Computed values

Within SevenNet-0 (machine-learned potential), HfTiGe2Si2 in C2 (+1.6% strain along [001], no Poisson relaxation) is found to have an E_strained − E_unstrained of 2.886 meV/atom and an applied uniaxial stress (σ > 0 for tension) of 3.545 GPa.